compound  symmetry  case  theory  remark  result
IrN3Sr3  P6_3/m, No. 176  oxygen substituting for nitrogen, on 1 of 12 sublattice sites  r2SCAN meta-GGA  -  lattice constant a 7.694 Å; lattice constant c 5.279 Å; change in volume per atom -0.453 %
Hf3Se5Sn2Te5  P1, No. 1  neutral native selenium interstitial, pure-element reservoirs, 30-atom supercell  HSE06+D3(BJ)  doubtful: it includes the strain energy of another functional's geometry  defect formation energy 0.3 eV
MoS3SeV  -  iodine substituting for sulfur (site 2 of 3) in a sheet, I doping level: 5.56%  DFT (PBEsol)  doubtful  work function 5.9 eV
CuMoNi2  P4/mmm, No. 123  -  DFT (PBEsol)  -  volume 12 Å³/atom